DFT results

180° domain wall parallel to (11-20) in CdS (wurtzite, P6_3mc), armchair domain wall between opposite polarities, -3% biaxial strain transverse to the polar axis by r2SCAN+rVV10 (remark: this method missed its lab check) → dilatation normal to the domain wall 14 pm